| formula | symmetry | system | functional | remark | result |
|---|---|---|---|---|---|
| H adsorbed on clean Ru(10-10), coverage 13.1 nm⁻² | - | A = 0.92 nm² per surface cell | r2SCAN+rVV10 | from a provisional projection; r2SCAN+rVV10's magnetism here may be an artefact | mean H-Ru ICOHP for added hydrogen bonded to 3 Ru -1.52 eV; mean BO(H–Ru) by ICOBI, added H bonded to 3 Ru 0.22 |
| alpha-Al2O3 | R-3c | Si-C pair (Si_Al–C_Al), q = +1, S = 1/2, approximately C3 symmetry | DD-PBE0 on HSE06 geometries | - | integrated spin density summed over all Al sites 0.05 electrons; integrated spin density summed over all C sites 0.69 electrons; integrated spin density summed over all O sites 0.27 electrons; integrated spin density summed over all Si sites 0.00 electrons |
| In-Ga-Zn oxide (amorphous, 5:1:6 metal atomic ratio) | - | In atom (bonded to 6 O; 3.68 Å from the defect) at an O vacancy holding one H (charge +1; as H on metal; the missing O was bonded to 1 In and 2 Zn; nearest metals Zn at 1.9 Å, Zn at 2.0 Å, In at 2.3 Å, Zn at 2.8 Å and Zn at 3.1 Å) | LAK on r2SCAN geometries | such values missed their lab check, which had only other elements; a learned potential made the glass; includes a lasting rearrangement of the glass | C_Q(¹¹⁵In) -82 MHz |
| baddeleyite-type HfO2 | - | H-Ba pair (H_i–Ba_Hf), total magnetic moment 1 μB for q = 0 and 0 μB for q = -1, metastable configuration at q = -1 | r²SCAN | one charge is never the lowest (negative U); from an extrapolated curve; such barriers missed their lab check, and real ones can be far lower | activation barrier for capture of an electron at charge 0, Marcus model 1.53 eV |
| the reaction cyclo[CH2CHCHCHCHCH]* → C6H6* + H* on Rh(100) | - | - | RPBE//rev-vdW-DF2 | not checked against measurements | ΔEr (each adsorbed species calculated separately) -0.71 eV |
| α-cristobalite SiO2(101) with 4.9 single silanols per nm² | - | reaction O-SiHCl2* + OH → O-SiCl2* + H2O (hydrogen abstraction by a radical; following O-H* + SiHCl3 → O-SiHCl2* + HCl; the grafted Si is bonded to one O of the surface), 1.63 nm² cell | transition-state theory on HSE06-D3(BJ)//r2SCAN+rVV10 with a CCSD(T) cluster correction | not checked against measurements; a higher saddle may lie on the way; depends by tenths of an eV on whether the radical is hydrogen-bonded; depends on whether the radical takes a hydrogen bond; the saddle covers only a later part of the step | common logarithm of the rate constant in s⁻¹ for passing over the barrier from the start of the reaction path at 300 °C -1.3; common logarithm of the rate constant in s⁻¹ for passing over the barrier from the start of the reaction path at 400 °C 0.6 |
| BN | F-43m | Cl on N's site, neutral, 1e20 defects/cm³ | HSE06 (partly with r2SCAN force constants) + T-matrix and Boltzmann transport | the same calculation in r2SCAN missed its lab check; from a small supercell, whose images affect the defect strongly | avg. phonon-defect relaxation rate 1/τ_def (f = 3 THz) 0.23 ns⁻¹; avg. phonon-defect relaxation rate 1/τ_def (f = 4 THz) 0.80 ns⁻¹; avg. phonon-defect relaxation rate 1/τ_def (f = 6 THz) 5.1 ns⁻¹; avg. phonon-defect relaxation rate 1/τ_def (f = 8 THz) 25 ns⁻¹; avg. phonon-defect relaxation rate 1/τ_def (f = 12 THz) 310 ns⁻¹; avg. phonon-defect relaxation rate 1/τ_def (f = 16 THz) 200 ns⁻¹ |
| monoclinic ZrO2 | P21/c | Ti-N pair (Ti_Zr–N_O), ground-state structure at each charge state q | DD-r2SCAN | not checked against measurements | relaxation volume (charge state -1, electron reservoir at the VBM) -2.4 Å^3; relaxation volume in charge state -1 with the Fermi level at the conduction band minimum -2.7 Å^3; strain derivative of the defect formation energy, dE_f/dε, for biaxial tension in the (001) plane, q = -1, EF at the VBM 75 meV/%; first derivative of the defect formation energy with respect to tensile strain, [100] uniaxial stress, q = -1, Fermi level pinned at the top of the valence band -22 meV/% |
| bare amorphous InGaZnO4 | - | surface Ga atom (bonded to 3 O, and to N of the adsorbate; 1.1 Å below the adsorbate-free surface's top heavy atom) beside the adsorbed product of the step Hf(NMe2)3* → Hf(NMe2)2* + NMe2* (earlier: Hf(NMe2)4 dissociates at its bond to NMe2), coverage 0.86 per nm² | r2SCAN+rVV10 | one small patch, and a learned potential made the glass; the product may have lower forms | shortest Ga–O bond 1.82 Å; maximum Ga–O bond length 1.92 Å; d(Ga–N_ads) 1.85 Å |
| interstitial O near the interfaces of the Hf0.5Zr0.5O2/SiO2 stack on Si(001) | - | 1.5 Å into the amorphous SiO2 from interface 2, the first interface of SiO2 with Hf0.5Zr0.5O2, bonded to 1 O + 1 Si at charge 0, bonded to 2 Si at charge -2 | TASK | one site in one model; one charge is only metastable; the defect moves or rebonds away from this site; its depth differs with its charge; the same calculation in HSE06 missed its lab check | (0/-1) charge transition level above the Si VBM -0.74 eV |
| GaAl3P4 | P-43m | Mn on Al's site, an ordered alloy | r²SCAN | - | Bader charge of the Mn atom in charge state +1 0.99 e; Bader charge of the Mn atom in charge state 0 1.02 e; Bader charge of the Mn atom in charge state -1 1.01 e |
| Ge | - | F-Ga pair (F_i–Ga_Ge), ground-state structure at each charge state q | r²SCAN | - | relaxation volume in charge state 0 16.9 Å^3; lower bound over defect orientations of the formation energy change per unit tensile biaxial strain in the (001) plane, defect charge 0 -99 meV/%; max. slope of formation energy vs. (001) biaxial tensile strain across orientational variants of the defect, charge 0 -99 meV/%; strain derivative of the defect formation energy for uniaxial stress along [110] (tensile strain positive), charge state 0, minimum over defect orientations -80 meV/%; dE_f/dε for uniaxial stress ∥ [110] (ε > 0 in tension, q = 0, max. over orientations) -18 meV/% |